DFT results

## monoclinic HfO₂ [No. 14], In_Hf-C_O pair, charge 0, spin 1/2, on the O site with 3 Hf at a mean 2.08 Å, about C1 symmetry, nucleus: O with 4 Hf at 2.12 to 2.26 Å, 2.64 Å from the atom with the most spin
PBEsol on HSE06 geometries results
¹⁷O isotropic hyperfine coupling constant: -10.4 MHz
A_dip(¹⁷O) (A∥ = A_iso + 2A_dip): -3.40 MHz
¹⁷O quadrupolar coupling constant C_Q: -0.76 MHz
net spin within the atom's Voronoi cell: 0.025 electrons

## monoclinic ZrO2 [P21/c], Si on Zr's site next to Y on Zr's site, charge 0, spin 1/2, about C1 symmetry, nucleus: O with 3 Zr at 2.12 to 2.27 Å and 1 O at 2.18 Å, with the most spin
PBEsol on HSE06 geometries results
remark: a lower, rearranged state exists
¹⁷O isotropic hyperfine coupling constant: -21.2 MHz
A_dip(¹⁷O) (A∥ = A_iso + 2A_dip): -79.0 MHz
¹⁷O quadrupolar coupling constant C_Q: -7.61 MHz
net spin within the atom's Voronoi cell: 0.514 electrons

## α-Al₂O₃, Ru_Al defect, charge +2, spin 3/2, about C3 symmetry, nucleus: O with 1 Ru at 1.89 Å and 3 Al at 1.91 to 2.06 Å, 1.89 Å from the atom with the most spin, mean of 3 alike
HSE06 hybrid DFT results
¹⁷O isotropic hyperfine coupling constant: -5.22 MHz
A_dip(¹⁷O) (A∥ = A_iso + 2A_dip): 5.74 MHz
¹⁷O quadrupolar coupling constant C_Q: -3.65 MHz
asymmetry parameter of the electric-field-gradient (EFG) tensor: 0.53
net spin within the atom's Voronoi cell: 0.182 electrons
l = 0 projected spin population in the atom's PAW sphere: 0.003 electrons